First-principles data

At the DFT (r2SCAN) level, Mg₂WO₅ (magnesium tungsten oxide) (Cmcm) shows a volume of 12.0 Å3/atom.
At the DFT (r2SCAN) level, Co₂AlO₄ (cobalt aluminum oxide) (Imma) shows a bulk modulus of 219 GPa.
According to r²SCAN+rVV10, SrYScO4 (Pnma) has a density of 5.09 g/cm^3, a signed distance to the hull of all other phases (positive above) of 9 meV atom⁻¹ and a cohesive energy of 6.82 eV per atom.
At the r²SCAN+D4 level, SiTeSe (P2₁/c) shows a net magnetic moment μ of 0.00 μB per atom.
According to r²SCAN+rVV10, HfH₂Te (R3m) has a net magnetic moment μ of 0.00 μB per atom.
According to DFT (r2SCAN), VTeI (I4̄m2) (remark: the magnetic order is undecided) has a largest atomic magnetic moment of 2.06 μ_B and a μ_0M of 0.26 T.
At the r²SCAN+DMFT at 600 K with a fixed double counting level, Fe6Ga2C (P4/mmm) shows a relative change in resistivity for a tenfold reduction in the assumed scattering rate of 9 %, a paramagnetic PF (DMFT, 600 K) of 0.1 μW/(cm K²) and a paramagnetic DMFT electronic thermal conductivity at 600 K of 10.8 W/m-K.
At the Boltzmann equation in r²SCAN level, dithallium tritelluride (C2/c) shows a mean relative phonon linewidth at 300 K (r2SCAN) of 17.7 %.